formula; symmetry; system; functional; remark; result
SrAu8Ag3; Cm, No. 8; Zn-for-Ag substitution (ZnAg) (next to 3 Ag, 12 Au and 1 Sr), 1 in 9; optPBE-vdW; -; density of states N(E) averaged over approximately EF ± 0.4 eV 0.261 states/eV per atom
Ta4Mo3; R3m, No. 160; Nb-for-Mo substitution (NbMo) (next to 1 Mo and 7 Ta), 1 in 12; DFT-r2SCAN; -; density of states N(E) averaged over approximately EF ± 0.4 eV 0.860 states/eV per atom
Cr2Ni9Sn; P4/mmm, No. 123; neutral vacancy on the Sn sublattice (VSn), 48-atom cell; DFT-r2SCAN; -; "density of states N(E) averaged over approximately EF ± 0.4 eV 1.090 states/eV per atom; spin polarization near the Fermi level 15.10 %; net spin magnetization integrated over the cell 31.62 μB; highest spin moment of any atom 2.704 μB"
HfNi11P; C2/m; neutral Ni vacancy (next to 1 Hf, 12 Ni and 1 P), 26-atom cell; DFT-HSE06; -; density of states N(E) averaged over approximately EF ± 0.4 eV 0.671 states/eV per atom
CaPt3B; Pm; -; r²SCAN+SOC; -; density of states N(E) averaged over approximately EF ± 0.4 eV 0.349 states/eV per atom
BaCa4Zn; P4/mmm; -; DFT-PBEsol; -; density of states N(E) averaged over approximately EF ± 0.4 eV 1.183 states/eV per atom
In2Te; P-3m1; -; r²SCAN+SOC; doubtful; density of states N(E) averaged over approximately EF ± 0.4 eV 0.271 states/eV per atom
SrMgIrGe2; I-4m2, No. 119; neutral Ge antisite on the Ir site (GeIr), 25-atom cell; r²SCAN+SOC; -; density of states N(E) averaged over approximately EF ± 0.4 eV 0.411 states/eV per atom
Ti2VSi6; C222; -; DFT-PBEsol; -; density of states N(E) averaged over approximately EF ± 0.4 eV 0.372 states/eV per atom
HfCoNi4; F-43m, No. 216; Au-for-Ni substitution (AuNi), 1 in 16; DFT-r2SCAN; -; "density of states N(E) averaged over approximately EF ± 0.4 eV 0.748 states/eV per atom; spin polarization near the Fermi level -36.16 %; net spin magnetization integrated over the cell 9.747 μB; highest spin moment of any atom 1.852 μB"
β-niobium subcarbide; P-31m, No. 162; Si-for-Nb substitution (SiNb), 1 in 18; DFT-PBEsol; -; density of states N(E) averaged over approximately EF ± 0.4 eV 0.458 states/eV per atom
Fe9Pt2Ni; P4/mmm, No. 123; neutral Fe antisite on the Ni site (FeNi), 48-atom cell; DFT-r2SCAN; -; "density of states N(E) averaged over approximately EF ± 0.4 eV 0.759 states/eV per atom; spin polarization near the Fermi level -66.68 %; net spin magnetization integrated over the cell 110.2 μB; highest spin moment of any atom 3.003 μB"
BaPdP; P-6m2; neutral Ba vacancy, 24-atom cell; MVS; doubtful; density of states N(E) averaged over approximately EF ± 0.4 eV 0.670 states/eV per atom
Ca2Zn4GeSi3; P-4m2, No. 115; -; DFT-HSE06; -; density of states N(E) averaged over approximately EF ± 0.4 eV 0.149 states/eV per atom
In4NPAs2; P-42m; S substituting for As, 1 in 8; DFT-r2SCAN; -; density of states N(E) averaged over approximately EF ± 0.4 eV 0.091 states/eV per atom
Hf3Ti2In3; P63/mcm, No. 193; -; GAM; -; density of states N(E) averaged over approximately EF ± 0.4 eV 1.050 states/eV per atom
Nb3Mo; Fm-3m, No. 225; neutral vacancy on the Mo sublattice (VMo), 32-atom cell; optB86b-vdW; -; density of states N(E) averaged over approximately EF ± 0.4 eV 1.148 states/eV per atom
ScRh2Si; I4/mmm; neutral Sc-on-Rh antisite, 32-atom cell; DFT-r2SCAN; -; density of states N(E) averaged over approximately EF ± 0.4 eV 0.377 states/eV per atom
TaMo3; Immm; -; DFT-r2SCAN; -; "density of states N(E) averaged over approximately EF ± 0.4 eV 0.480 states/eV per atom; arithmetic mean of the Voigt and Reuss shear moduli 110.5 GPa; modulus of elasticity (Hill average) 289.8 GPa; ν (Hill average) 0.312; polycrystalline longitudinal sound velocity 5.785 km/s; vt (polycrystal) 3.025 km/s"
NpSbSe; P4/nmm; neutral Sb vacancy, 24-atom cell; DFT-PBEsol; -; "density of states N(E) averaged over approximately EF ± 0.4 eV 2.064 states/eV per atom; spin polarization near the Fermi level 90.83 %; net spin magnetization integrated over the cell 30.53 μB; highest spin moment of any atom 3.525 μB"
Hf5Ge4; P63/mcm, No. 193; neutral vacancy on the Ge sublattice (VGe) (8-fold site), 36-atom cell; DFT-r2SCAN; -; density of states N(E) averaged over approximately EF ± 0.4 eV 0.444 states/eV per atom
WMoGeSi3; P4/mmm, No. 123; neutral Ge antisite on the Mo site (GeMo), 48-atom cell; MS-PBEl; -; density of states N(E) averaged over approximately EF ± 0.4 eV 0.202 states/eV per atom
AuCu14Al; Amm2; neutral Au-on-Cu antisite (site 2 of 7), 48-atom cell; DFT-HSE06; -; density of states N(E) averaged over approximately EF ± 0.4 eV 0.230 states/eV per atom
Pt5Se6Te4; P-3m1; As substituting for Te (site 2 of 2), 1 in 12; r²SCAN+rVV10; -; density of states N(E) averaged over approximately EF ± 0.4 eV 0.314 states/eV per atom